Simulation summary

Within DFT (PBEsol), magnesium tin telluride (MgSn4Te5) (space group I4/m) is found to have an elastic constant C44 of 15.21 GPa, a Poisson's ratio (Hill average) of 0.262, a longitudinal speed of sound in a polycrystal of 3.636 km/s, a transverse speed of sound in a polycrystal of 2.066 km/s and an elastic Debye temperature of 219.6 K.